Computed values

PBEsol on r2SCAN+rVV10 geometries run on a free-standing (101) film of 8 cation layers cut from polar orthorhombic (Pca21) ZrO2, polar axis c, with 1 HF taken up on each face per 37 Å² cell (remark: not checked against measurements; includes the effect of the field from its faces' net charge; the bare film is only metastable; it may have no barrier to the lower form; only metastable) finished: energy change from the bare film (per HF taken up, negative if favorable) = -2.583 eV